crystal & space group & case & theory & remark & pair binding energy (negative = bound) [eV] \\
\hline
Ru4SeCl9Br2 & Cm & close pair & rev-vdW-DF2 & doubtful: it includes the strain energy of another functional's geometry & 0.080 \\
Ge2 Na2 O6 S1 Zr1 & No. 1 & far pair & MACE-MPA-0 (machine-learned potential) & - & 0.663 \\
Al3 B4 C1 Ga1 N7 & No. 1 & close pair & PET-OMat-S+D3(BJ) (machine-learned potential) & doubtful: the cells may differ in a second way, such as a distortion that only some of them made, so their differences needn't come from the stated change & -3.748 \\
Au5 Pt1 Sb6 Sn6 & No. 1 & far pair & PET-OMat-S (machine-learned potential) & - & -0.012 \\
Cr15 Sb1 & No. 71 & close pair & r2SCAN+rVV10 & doubtful: it includes the strain energy of another functional's geometry & 0.805 \\
As1 Cs3 Fe3 Li3 S5 & No. 2 & close pair & r2SCAN+rVV10 & doubtful: it includes the strain energy of another functional's geometry & -0.495 \\
Bi1 Sb11 Te12 & No. 12 & far pair & PET-MAD-S 1.6+D3(BJ) (machine-learned potential) & - & 0.004 \\
Al6 As3 Ga12 N13 O2 & No. 143 & far pair & r2SCAN & doubtful: the cells may differ in a second way, such as a distortion that only some of them made, so their differences needn't come from the stated change & -2.209 \\
As14 Be2 Te19 & No. 1 & close pair & HSE06+D3(BJ) & doubtful: it includes the strain energy of another functional's geometry & -1.751 \\
Al9 As2 Ge1 In2 Sb10 & No. 156 & middle pair & PBEsol & doubtful: the cell, or its vacuum, may be too small for this result & 0.072 \\
In1 Ru2 Zn11 & No. 5 & far pair & r2SCAN+D3(BJ)-ATM+SOC & doubtful: it includes the strain energy of another functional's geometry & -0.030 \\
Bi1 Hf9 Si5 & No. 65 & close pair & OFR2 & doubtful: it includes the strain energy of another functional's geometry & 0.117 \\